DFT results

amorphous Al₂O₃ surface with an OH density of 7.2 nm⁻², reaction O-H* + MoCl5 → O-MoCl4* + HCl at a full inhibitor layer of bis(dimethylamino)dimethylsilane (bound by SiMe2(NMe2)2 + H* → SiC4H12N* + C2H7N; 1.8 per nm²), surface cell area 1.11 nm² by HSE06-D3(BJ)//r2SCAN+rVV10 (remark: not checked against measurements; its electronic state is in doubt; one patch of a glass that a learned potential made; the slab has a lower form; the top may be a constrained point on the way into the layer) -> apparent barrier (transition state vs. separated reactants) -0.50 eV, ΔETS, inhibited minus uninhibited surface, each at its best site 0.95 eV